Calculated properties

r2SCAN gives L12 Pt3Pb (Pm-3m) a shortest Pt–Pb bond length of 2.89 Å and a smallest platinum–platinum separation d_min of 2.89 Å.
r2SCAN predicts that GdMo2Al4 (I4/mmm, tetragonal) has a smallest aluminum–aluminum separation d_min of 2.62 Å, a smallest molybdenum–molybdenum separation d_min of 2.67 Å and a shortest Gd–Al bond length of 2.91 Å.
r2SCAN predicts that Co2O(PO4) (I41/amd, tetragonal) has a shortest P–O bond length of 1.53 Å and a shortest Co–O bond length of 2.01 Å.
r²SCAN+rVV10 predicts that YInSeS (R3m, rhombohedral) has a shortest Y–S bond length of 2.70 Å, a shortest Y–Se bond length of 2.91 Å and a shortest In–Se bond length of 3.10 Å.
r2SCAN gives Cu3AsS4 (Pmn21, orthorhombic) a shortest As–S bond length of 2.24 Å and a shortest Cu–S bond length of 2.27 Å.
r²SCAN+rVV10 predicts that Bi2Te3-type indium sesquitelluride has a shortest In–Te bond length of 2.88 Å.
r²SCAN+rVV10 predicts that TlPtSe (C2/m, monoclinic) has a shortest Pt–Se bond length of 2.44 Å and a shortest Tl–Pt bond length of 2.86 Å.
r2SCAN gives vanadium(II) sulfide (VS) (Cmcm, orthorhombic) a shortest V–S bond length of 2.50 Å.
r²SCAN+rVV10 predicts that Bi8Se7 (P-3m1, trigonal) has a shortest Bi–Se bond length of 2.87 Å and a smallest bismuth–bismuth separation d_min of 3.00 Å.
r²SCAN+U gives Sr6ScCr(BO3)6 (R-3, rhombohedral) a shortest B–O bond length of 1.36 Å, a shortest Cr–O bond length of 1.99 Å, a shortest Sc–O bond length of 2.13 Å and a shortest Sr–O bond length of 2.54 Å.
r²SCAN+rVV10 gives RhGeS3 (P21/m, monoclinic) a shortest Ge–S bond length of 2.30 Å and a shortest Rh–S bond length of 2.37 Å.
r²SCAN+U predicts that Fe(SeO3)F (P21/c) has a shortest Se–O bond length of 1.70 Å, a shortest Fe–O bond length of 1.95 Å and a shortest Fe–F bond length of 1.96 Å.
r²SCAN+rVV10 predicts that CuAu2InO6 (C2/c) has a shortest Cu–O bond length of 1.85 Å, a shortest Au–O bond length of 1.95 Å and a shortest In–O bond length of 2.18 Å.
r2SCAN gives β-niobium monohydride a shortest Nb–H bond length of 1.93 Å.
r²SCAN+U gives LuMoO4 (C2/c) a shortest Mo–O bond length of 1.85 Å and a shortest Lu–O bond length of 2.25 Å.
r²SCAN+rVV10 gives Cu2TcBr6 (R-3, rhombohedral) a shortest Cu–Br bond length of 2.35 Å and a shortest Tc–Br bond length of 2.53 Å.
r²SCAN+rVV10 gives BaPtAl (P4/nmm) a shortest Pt–Al bond length of 2.53 Å and a shortest Ba–Pt bond length of 3.36 Å.
r²SCAN+U+rVV10 predicts that Ag2MnCl6 (R-3, rhombohedral) has a shortest Mn–Cl bond length of 2.30 Å and a shortest Ag–Cl bond length of 2.54 Å.
r2SCAN gives calcium thiosilicate (Ca2SiS4) (Pnma, orthorhombic) a shortest Si–S bond length of 2.11 Å and a shortest Ca–S bond length of 2.77 Å.
r2SCAN predicts that Ba2V2O7 (P-1) has a shortest V–O bond length of 1.67 Å and a shortest Ba–O bond length of 2.65 Å.
r²SCAN+rVV10 gives TaNiTe5 (Cmcm, orthorhombic) a shortest Ni–Te bond length of 2.56 Å and a shortest Ta–Te bond length of 2.82 Å.
r2SCAN predicts that potassium orthostannate (K4SnO4) (P-1, triclinic) has a shortest Sn–O bond length of 1.96 Å and a shortest K–O bond length of 2.61 Å.
r²SCAN+rVV10 gives C4N6 (Cmce, orthorhombic) a shortest C–N bond length of 1.15 Å and a smallest nitrogen–nitrogen separation d_min of 1.31 Å.
r²SCAN+rVV10 predicts that Tl2BiAuBr6 (P1, triclinic) has a shortest Au–Br bond length of 2.42 Å, a shortest Bi–Br bond length of 2.75 Å, a shortest Tl–Au bond length of 3.18 Å and a shortest Tl–Br bond length of 3.21 Å.
r2SCAN gives layered perovskite Sr2MoO4 (I4/mmm) a shortest Mo–O bond length of 1.97 Å and a shortest Sr–O bond length of 2.42 Å.
r²SCAN+rVV10 gives KPuSnS3 (P21/m, monoclinic) a shortest Sn–S bond length of 2.55 Å, a shortest Pu–S bond length of 2.76 Å and a shortest K–S bond length of 3.19 Å.
r2SCAN predicts that α-quartz germanium(IV) oxide has a shortest Ge–O bond length of 1.74 Å.
r²SCAN+rVV10 gives SrCoGa (P4/nmm, tetragonal) a shortest Co–Ga bond length of 2.46 Å and a shortest Sr–Co bond length of 3.13 Å.
r2SCAN predicts that RhSbS (P213, cubic) has a shortest Rh–S bond length of 2.47 Å and a shortest Sb–S bond length of 2.50 Å.
r²SCAN+rVV10 predicts that TaI2Cl3 (P-1) has a shortest Ta–Cl bond length of 2.28 Å and a shortest Ta–I bond length of 2.64 Å.
r2SCAN gives CuAl3P2Se2 (P-4m2, tetragonal) a shortest Al–P bond length of 2.37 Å and a shortest Cu–Se bond length of 2.40 Å.
r2SCAN gives pyrochlore gadolinium ruthenate a shortest Ru–O bond length of 2.00 Å and a shortest Gd–O bond length of 2.22 Å.